[r²SCAN] trigonal FeCo2 (P-3m1): ε″ (interband, 3 eV) = 20, ε″ (interband, 5 eV) = 4.6
[r²SCAN] Zr2Cu2Ga (P4/mbm): ε″ (interband, 0.5 eV) = 74, ε″ (interband, 0.75 eV) = 51, ε″ (interband, 1 eV) = 35, ε″ (interband, 1.25 eV) = 30, ε″ (interband, 1.5 eV) = 25, ε″ (interband, 2 eV) = 23